Computed values

When MgRuGa (space group #47) (+0.8% isotropic strain within the (100) plane) is calculated with HISS (remark: without LO-TO splitting), the highest-frequency Γ mode without LO–TO splitting is 304 cm⁻¹.
When SrHfCuAs2 (space group I-4m2) is calculated with PET-OMat-S (machine-learned potential) (remark: without LO-TO splitting), the highest-frequency Γ mode without LO–TO splitting is 221 cm⁻¹.